Computed values

r2SCAN meta-GGA gives Sc dissolved in Al at 600 K a volume added per dissolved atom of 8.39 Å³.
r2SCAN meta-GGA predicts that Hf dissolved in Al at 600 K has a volume added per dissolved atom of 7.57 Å³.